| Formula | Space group | Theory | Mean force-constant self-term for Na [N/m] | Mean force-constant self-term for Al [N/m] | Mean force-constant self-term for P [N/m] |
|---|---|---|---|---|---|
| Na3AlP2 | Ibam | r2SCAN meta-GGA | 36 | 153 | 115 |